DFT results

Ti3Al (P63/mmc) / SCAN / theoretical band gap Eg 0.00 eV [experiment: band gap = 0 eV (metallic, no gap)]
AlB2-type HoB2, +2% isotropic strain within the (0001) plane / PBE+U (remark: doubtful: the cell isn't fully relaxed) / average DOS within approximately ±0.2 eV of the Fermi level 0.323 states/eV per atom / average Fermi velocity 6.011 10⁵ m/s / spin polarization around the Fermi energy -0.91 % / maximum spin magnetic moment on a single atom 3.983 μB / strain energy 16.95 meV/atom / half-trace of the in-plane stress tensor (compression negative) 8.602 GPa
Cu2GaAlO4 (P-3m1) / revPBE / theoretical direct band gap 1.754 eV
TaCoW2 (F-43m), +1% biaxial strain in the (001) plane / SevenNet-0 (machine-learned potential) (remark: not the ground state) / average volume per atom 15.4 Å3/atom
Cu4Na2S3 (#12) / r2SCAN / enthalpy of formation -0.64 eV/atom
Co6FeMn (#123) / PET-OMat-S (machine-learned potential) / Hill-averaged shear modulus GH 82.73 GPa / E_VRH 191.1 GPa / elastic tensor component C11 147.4 GPa / elastic tensor component C12 62.60 GPa / elastic tensor component C13 63.72 GPa / elastic tensor component C33 156.6 GPa
AlGaIn2O6 (#187), under uniaxial strain of +1.6% in the [0001] direction / PBE / strain energy 1.605 meV/atom / axial stress under uniaxial loading (tensile positive) 3.213 GPa
3C-SiC / optB88-vdW / theoretical band gap Eg 1.61 eV [experiment: band gap = 2.2 eV (3C, bulk)]
GaScCu2O4 (#164) / GW (G0W0 from PBE) / theoretical band gap Eg 2.20 eV
SrLa4HgSe8 (I-4) / HSE03 / theoretical band gap Eg 0.97 eV
HfZrN2 (P-3m1), -0.75% uniaxial strain along [11-20] / LDA / average volume per atom 11.3 Å3/atom
PdNi3Ge4 (Pm) / LAK / theoretical band gap Eg 0.00 eV